Compound  Symmetry  Case  Theory  Result
SiH3Br (bromosilane)  Cmc21  -  HSE06+D3  longest distance from Br to its first shell of neighbours 2.239 Å
Rb2ZrCl2Br4  C2/m  +1% uniaxial strain along [010]  r2SCAN  longest distance from Br to its first shell of neighbours 2.648 Å; mean transverse strain -0.226 %
NaSr2InI2Br4  P1  -  r2SCAN  longest distance from Br to its first shell of neighbours 3.377 Å
cesium potassium beryllium bromide CsKBe2Br6  Cm  (100) plane strained biaxially by +0.75%  r2SCAN  longest distance from Br to its first shell of neighbours 2.299 Å; strain normal to the (100) plane -0.419 %
RbPBr6  C2/m  (001) plane strained biaxially by +1.5%  HSE06  longest distance from Br to its first shell of neighbours 2.357 Å; strain normal to the (001) plane -0.445 %
Cs2KInBr4  P2/m  at 4.5 GPa  r2SCAN  longest distance from Br to its first shell of neighbours 3.432 Å; change in volume -18.30 %
H5NBr2  Imm2  -  HSE06+D3  longest distance from Br to its first shell of neighbours 2.054 Å
CsSnFBr2  P21/m  at 6 GPa  HSE06  longest distance from Br to its first shell of neighbours 2.905 Å; change in volume -21.73 %